Crystal, Space group, Functional, Result
tetragonal Ni8Ga, I4/mmm, PBEsol, bulk modulus 221 GPa
orthorhombic WTiIr2O8, Cmm2, r2SCAN, energy of formation -1.88 eV per atom